BaPbAl4O8 (Pm, monoclinic) by SCAN (remark: doubtful: it includes the strain energy of another functional's geometry) -> ΔH_mix relative to BaAl2O4 (Ama2) and PbAl2O4 (Ama2) 4.266 meV atom⁻¹